DFT results

Q: What does PET-OMAD-S (machine-learned potential) give for MgSe₂ (C2/c, no. 15)?
A: The K0 is 44 GPa.

Q: What does SevenNet-l3i5 (machine-learned potential) give for VPtGe (P21/m) (remark: doubtful: it relaxed to a cell whose proportions differ from the given one's by over 8%)?
A: The K0 is 171 GPa.

Task: estimate the PET-OMat-S (machine-learned potential) result for MoMnGe (P6̄2m, no. 189) (remark: doubtful: it relaxed to a cell whose proportions differ from the given one's by over 8%).
Answer: K0 97 GPa

Task: estimate the DFT (LDA) result for MnRhNiIn (Pmmm, no. 47).
Answer: K0 186 GPa